Sn2SSe (space group R-3m), ordered R-3m structure with 38% unlike-atom pairs / GGA-PBEsol / E − E(R-3m order, 12% unlike pairs): 0.045 meV/atom